First-principles data

Task: estimate the r2SCAN+U result for CrVMoO6 in P42nm.
Answer: magnetic moment per atom 0.6 Bohr magnetons per atom